Calculated properties

According to transition-state theory with Eckart tunneling on PBE0-D3(BJ)//ωB97X-D3(BJ), the gas-phase reaction Hf(CH3O)3Cp + SiF(OH)(OSiH3)2 → Hf(OSiF(OSiH3)2)(CH3O)2Cp + CH3OH (second reactant: a molecular model of a silanol beside a fluoride; surface modeled: silica) (remark: not checked against measurements; overstated, as the saddle lies below the reactants) has a log10 of the rate constant in cm³ molecule⁻¹ s⁻¹ (100 °C, high-pressure limit) of -13.2, a log10 of the rate constant in cm³ molecule⁻¹ s⁻¹ (200 °C, high-pressure limit) of -14.4, a log10 of the rate constant in cm³ molecule⁻¹ s⁻¹ (300 °C, high-pressure limit) of -15.1 and a log10 of the rate constant in cm³ molecule⁻¹ s⁻¹ (400 °C, high-pressure limit) of -15.5. At the transition-state theory with Eckart tunneling on PW6B95-D3(BJ)//ωB97X-D3(BJ) level, ScBr3 + HCOOH → Sc(HCOO)Br2 + HBr (gas-phase protonolysis) (remark: the same calculation in ωB97M-V missed its lab check on rates; in ωB97M-V at 300 °C it's limited by collisions, so only an upper bound; overstated, as the saddle lies below the reactants) shows a log10 of the rate constant in cm³ molecule⁻¹ s⁻¹ (100 °C, high-pressure limit) of -9.5, a log10 of the rate constant in cm³ molecule⁻¹ s⁻¹ (200 °C, high-pressure limit) of -9.4, a log10 of the rate constant in cm³ molecule⁻¹ s⁻¹ (300 °C, high-pressure limit) of -9.6 and a log10 of the rate constant in cm³ molecule⁻¹ s⁻¹ (400 °C, high-pressure limit) of -10.0. At the transition-state theory with Eckart tunneling on PW6B95-D3(BJ)//ωB97X-D3(BJ) level, the gas-phase reaction MoOF4 + HOSiH2OSiH2OH → MoO(OSiH2OSiH2OH)F3 + HF (path: proton relay through the neighboring OH; second reactant: a molecular model of a pair of neighbouring silanols; surface modeled: silica) (remark: not checked against measurements; the direct proton transfer may be lower; overstated, as the saddle lies below the reactants) shows a log10 of the rate constant in cm³ molecule⁻¹ s⁻¹ (100 °C, high-pressure limit) of -16.8, a log10 of the rate constant in cm³ molecule⁻¹ s⁻¹ (200 °C, high-pressure limit) of -16.8, a log10 of the rate constant in cm³ molecule⁻¹ s⁻¹ (300 °C, high-pressure limit) of -16.7 and a log10 of the rate constant in cm³ molecule⁻¹ s⁻¹ (400 °C, high-pressure limit) of -16.7. At the transition-state theory with Eckart tunneling on ωB97M-V//ωB97X-D3(BJ) level, the gas-phase abstraction Ir(EtCp)(chd) + H → Ir(cyclo[C(CHCH3)CHCHCHCH])(chd) + H2 (chd: 1,3-cyclohexadiene) (remark: not checked against measurements) shows a log10 of the rate constant in cm³ molecule⁻¹ s⁻¹ (100 °C, high-pressure limit) of -14.1, a log10 of the rate constant in cm³ molecule⁻¹ s⁻¹ (200 °C, high-pressure limit) of -13.5, a log10 of the rate constant in cm³ molecule⁻¹ s⁻¹ (300 °C, high-pressure limit) of -13.0 and a log10 of the rate constant in cm³ molecule⁻¹ s⁻¹ (400 °C, high-pressure limit) of -12.6.